RPBE predicts that C2SiTa [No. 156] (P3m1 order with 12% unlike pairs) (remark: doubtful: it includes the strain energy of another functional's geometry) has an E_f of -0.06 eV atom⁻¹. LDA predicts that ordered KTa0.5Nb0.5O3 [No. 38] has a calculated lowest direct bandgap of 3.880 eV.